Calculated properties

Compound, Case, Theory, Remark, Estimated outward kinetic energy Ek retained by HfBr4 after ejection by a recoil of 12.24 eV [eV]
"amorphous HfO2 slab, bare before O was replaced by 2 Br at 2.5 per nm²", "recoil ejection of Hf from the surface, θ = 0° kick along the outward normal to Hf, anchored by 3 Hf-O and 4 Hf-Br bonds, 1.62 Å below the highest atom, 1.19 nm² cell, 0 K", r²SCAN molecular dynamics, "not checked against measurements; may be off, as the trajectory didn't conserve energy well; a learned potential made the glass", 0.36